Q: What does rev-vdW-DF2 give for adsorbed CH3CHO on Al-terminated NiAl(100) (remark: this method missed its lab check on binding energies)?
A: The harmonic free energy of adsorption at 10 Pa (200 °C) is -1.09 eV, the harmonic free energy of adsorption at 10 Pa (300 °C) is -0.81 eV and the harmonic free energy of adsorption at 10 Pa (400 °C) is -0.54 eV.

Task: estimate the RPBE//rev-vdW-DF2 result for NiCp2 adsorbed on Al-terminated Ni2Al3(10-11) (remark: the same calculation in rev-vdW-DF2 missed its lab check on binding energies).
Answer: harmonic free energy of adsorption at 10 Pa (200 °C) 0.56 eV, harmonic free energy of adsorption at 10 Pa (300 °C) 0.84 eV and harmonic free energy of adsorption at 10 Pa (400 °C) 1.13 eV